{"formula": "alpha-quartz SiO2", "sg": "No. 154", "case": "Os-on-Si substitution, charge -1, spin 3/2, about C2 symmetry, nucleus: O with 1 Si at 1.60 Å and 1 Os at 1.93 Å, 1.93 Å from the atom with the most spin, mean of 2 alike", "xc": "HSE06", "¹⁷O principal hyperfine coupling constant (smallest in magnitude) [MHz]": -3.75, "¹⁷O principal hyperfine coupling constant (middle by magnitude) [MHz]": 7.91, "¹⁷O A-tensor eigenvalue of largest magnitude [MHz]": -8.69, "core-polarisation term of the isotropic ¹⁷O HFCC [MHz]": 6.60}
{"formula": "baddeleyite-type HfO2", "case": "defect pair of a Sc-on-Hf substitution and a Lu-on-Hf substitution, charge -1, spin 1/2, about C1 symmetry, nucleus: O with 3 Hf at 2.04 to 2.19 Å, 2.71 Å from the atom with the most spin", "xc": "HSE06", "remark": "this charge is never the stable one", "¹⁷O principal hyperfine coupling constant (smallest in magnitude) [MHz]": -1.83, "¹⁷O principal hyperfine coupling constant (middle by magnitude) [MHz]": -2.27, "¹⁷O A-tensor eigenvalue of largest magnitude [MHz]": -28.7, "core-polarisation term of the isotropic ¹⁷O HFCC [MHz]": 7.38}
{"formula": "m-ZrO2", "case": "Co-on-Zr substitution, charge -1, spin 2, about C1 symmetry, nucleus: O with 3 Zr at 2.11 to 2.21 Å and 1 Co at 2.33 Å, 2.33 Å from the atom with the most spin", "xc": "HSE06", "¹⁷O principal hyperfine coupling constant (smallest in magnitude) [MHz]": -4.89, "¹⁷O principal hyperfine coupling constant (middle by magnitude) [MHz]": -5.09, "¹⁷O A-tensor eigenvalue of largest magnitude [MHz]": -11.9, "core-polarisation term of the isotropic ¹⁷O HFCC [MHz]": 1.41}
{"formula": "HfZrO4", "sg": "No. 7", "case": "defect pair of an Y-on-Hf substitution and a W-on-Hf substitution, polar orthorhombic phase, Hf and Zr in alternate (001) planes, charge -1, spin 1, about C1 symmetry, nucleus: O with 1 W at 2.04 Å, 1 Hf at 2.13 Å and 1 Zr at 2.15 Å, 2.04 Å from the atom with the most spin", "xc": "HSE06", "¹⁷O principal hyperfine coupling constant (smallest in magnitude) [MHz]": 0.83, "¹⁷O principal hyperfine coupling constant (middle by magnitude) [MHz]": -1.58, "¹⁷O A-tensor eigenvalue of largest magnitude [MHz]": 6.86, "core-polarisation term of the isotropic ¹⁷O HFCC [MHz]": 1.97}
{"formula": "theta-Al2O3", "case": "defect pair of a vacant O site and a Hf-on-Al substitution, charge 0, spin 1/2, on the Al site with 6 O at a mean 1.93 Å and the O site with 3 Al at a mean 1.79 Å, about Cs symmetry, nucleus: O with 2 Al at 1.75 to 1.89 Å and 1 Hf at 2.07 Å, 2.07 Å from the atom with the most spin, mean of 2 alike", "xc": "HSE06", "¹⁷O principal hyperfine coupling constant (smallest in magnitude) [MHz]": 2.66, "¹⁷O principal hyperfine coupling constant (middle by magnitude) [MHz]": 2.86, "¹⁷O A-tensor eigenvalue of largest magnitude [MHz]": -11.9, "core-polarisation term of the isotropic ¹⁷O HFCC [MHz]": 3.39}